According to G0W0@ωB97X-D3(BJ)//ωB97X-D3(BJ), gaseous Rh(acac)(C2H4)2 (name: (acetylacetonato)bis(ethylene)rhodium) (remark: not checked against measurements) has a binding energy of the occupied level numbered 13 from the HOMO, degenerate sets counted once of 13.2 eV, a binding energy of the occupied level numbered 14 from the HOMO, degenerate sets counted once of 13.6 eV, a binding energy of the occupied level numbered 15 from the HOMO, degenerate sets counted once of 13.7 eV, a binding energy of the occupied level numbered 16 from the HOMO, degenerate sets counted once of 14.2 eV, a binding energy of the occupied level numbered 17 from the HOMO, degenerate sets counted once of 14.3 eV and a binding energy of the occupied level numbered 18 from the HOMO, degenerate sets counted once of 14.5 eV. According to G0W0@ωB97X-D3(BJ)//ωB97X-D3(BJ), gaseous PO(OMe)2 (name: dimethoxooxophosphorus) (remark: not checked against measurements) has a binding energy of the occupied level numbered 13 from the HOMO, degenerate sets counted once of 16.4 eV, a binding energy of the occupied level numbered 14 from the HOMO, degenerate sets counted once of 16.6 eV, a binding energy of the occupied level numbered 15 from the HOMO, degenerate sets counted once of 16.8 eV, a binding energy of the occupied level numbered 16 from the HOMO, degenerate sets counted once of 17.6 eV, a binding energy of the occupied level numbered 17 from the HOMO, degenerate sets counted once of 19.3 eV and a binding energy of the occupied level numbered 18 from the HOMO, degenerate sets counted once of 23.1 eV. According to G0W0@ωB97X-D3(BJ)//ωB97X-D3(BJ), gaseous VEt4 (name: tetraethylvanadium) (remark: not checked against measurements) has a binding energy of the occupied level numbered 13 from the HOMO, degenerate sets counted once of 15.4 eV, a binding energy of the occupied level numbered 14 from the HOMO, degenerate sets counted once of 19.7 eV and a binding energy of the occupied level numbered 15 from the HOMO, degenerate sets counted once of 23.6 eV. According to G0W0@ωB97X-D3(BJ)//ωB97X-D3(BJ), gaseous RuCl(CO) (name: carbonylchlororuthenium) (remark: not checked against measurements; a ground state's spin is unsure) has a binding energy of the occupied level numbered 13 from the HOMO, degenerate sets counted once of 35.5 eV. At the G0W0@ωB97X-D3(BJ)//ωB97X-D3(BJ) level, gaseous B(CH2Ph)Cl2 (name: (benzyl)dichloroborane) shows a binding energy of the occupied level numbered 13 from the HOMO, degenerate sets counted once of 16.9 eV, a binding energy of the occupied level numbered 14 from the HOMO, degenerate sets counted once of 17.3 eV, a binding energy of the occupied level numbered 15 from the HOMO, degenerate sets counted once of 19.3 eV and a binding energy of the occupied level numbered 16 from the HOMO, degenerate sets counted once of 19.8 eV. At the G0W0@ωB97X-D3(BJ)//ωB97X-D3(BJ) level, gaseous NbCl4(OSiMe3) (name: tetrachloro(trimethylsiloxo)niobium) (remark: not checked against measurements) shows a binding energy of the occupied level numbered 13 from the HOMO, degenerate sets counted once of 14.8 eV, a binding energy of the occupied level numbered 14 from the HOMO, degenerate sets counted once of 15.1 eV, a binding energy of the occupied level numbered 15 from the HOMO, degenerate sets counted once of 15.4 eV, a binding energy of the occupied level numbered 16 from the HOMO, degenerate sets counted once of 17.7 eV, a binding energy of the occupied level numbered 17 from the HOMO, degenerate sets counted once of 22.8 eV and a binding energy of the occupied level numbered 18 from the HOMO, degenerate sets counted once of 23.7 eV. At the G0W0@ωB97X-D3(BJ)//ωB97X-D3(BJ) level, gaseous Ta(NtBu)(NEtMe)3 (name: (tert-butylimido)tris(ethylmethylamido)tantalum (TBTEMT)) (remark: not checked against measurements) shows a binding energy of the occupied level numbered 13 from the HOMO, degenerate sets counted once of 13.5 eV, a binding energy of the occupied level numbered 14 from the HOMO, degenerate sets counted once of 13.7 eV, a binding energy of the occupied level numbered 15 from the HOMO, degenerate sets counted once of 13.8 eV, a binding energy of the occupied level numbered 16 from the HOMO, degenerate sets counted once of 14.0 eV, a binding energy of the occupied level numbered 17 from the HOMO, degenerate sets counted once of 14.2 eV and a binding energy of the occupied level numbered 18 from the HOMO, degenerate sets counted once of 14.7 eV. At the G0W0@ωB97X-D3(BJ)//ωB97X-D3(BJ) level, gaseous RuCp(allyl)(CO) (name: (allyl)(carbonyl)(cyclopentadienyl)ruthenium) (remark: not checked against measurements) shows a binding energy of the occupied level numbered 13 from the HOMO, degenerate sets counted once of 14.9 eV, a binding energy of the occupied level numbered 14 from the HOMO, degenerate sets counted once of 16.0 eV, a binding energy of the occupied level numbered 15 from the HOMO, degenerate sets counted once of 17.9 eV, a binding energy of the occupied level numbered 16 from the HOMO, degenerate sets counted once of 18.3 eV, a binding energy of the occupied level numbered 17 from the HOMO, degenerate sets counted once of 18.4 eV and a binding energy of the occupied level numbered 18 from the HOMO, degenerate sets counted once of 21.4 eV.